{"formula": "HgPbZn₂S₃Se", "sg": "No. 8", "case": "at the lattice parameters of CdHgZn₂S₃Se", "xc": "HSE06", "m_e* [m_e]": 0.23}
{"formula": "Ga₂YB₂N₅", "sg": "No. 160", "xc": "TM", "m_e* [m_e]": 0.33}
{"formula": "C₈H₄As₂", "sg": "No. 14", "case": "under an applied pressure of 4 GPa", "xc": "TASK", "m_e* [m_e]": 0.66}
{"formula": "Ag₃AsSe₃", "sg": "No. 161", "case": "biaxially strained by -1.5% in the (0001) plane", "xc": "GGA-PBEsol", "m_e* [m_e]": 0.36}
{"formula": "C₅FeO₅", "sg": "No. 15", "case": "biaxially strained by -2.4% in the (100) plane", "xc": "r²SCAN+D3(BJ)", "m_e* [m_e]": 3.66}
{"formula": "PtSSe", "sg": "No. 186", "xc": "SCAN+rVV10", "m_e* [m_e]": 0.27}
{"formula": "Cs2InCl5", "sg": "P4/mmm", "case": "+0.5% uniaxial strain along [100]", "xc": "r²SCAN", "m_e* [m_e]": 0.66}
{"formula": "ScAgHfSe₄", "sg": "No. 74", "xc": "SCAN+rVV10", "m_e* [m_e]": 0.27}
{"formula": "Na4MgSi2Se6", "sg": "C2", "xc": "HSE06", "remark": "doubtful", "m_e* [m_e]": 0.45}
{"formula": "MgHCl", "sg": "P63/mmc", "case": "+0.75% biaxial strain in the (11-20) plane", "xc": "GGA-PBEsol", "m_e* [m_e]": 0.41}
{"formula": "B2 MgO", "xc": "GGA-PBEsol", "m_e* [m_e]": 0.27}
{"formula": "monoclinic HfO₂", "case": "(001) plane strained biaxially by -2.25%, remaining dimensions unchanged", "xc": "GGA-PBEsol", "m_e* [m_e]": 1.09}
{"formula": "Mg3ZnIn2P2N8", "sg": "P1", "xc": "r²SCAN", "m_e* [m_e]": 0.29}
{"formula": "Na5CuO2Te", "sg": "P4/mmm", "case": "+1.2% shear strain between [100] and [001]", "xc": "HSE06", "m_e* [m_e]": 0.53}
{"formula": "4H-SiC", "sg": "P63mc", "case": "+4.5% shear strain between [1-100] and [11-20]", "xc": "r²SCAN", "m_e* [m_e]": 0.34, "experiment": "unstrained SiC (4H, P63mc): electron mass 0.36 m_e (300 K)"}
{"formula": "C₄H₇BrClNS₂", "sg": "No. 9", "xc": "r²SCAN", "remark": "doubtful", "m_e* [m_e]": 6.41}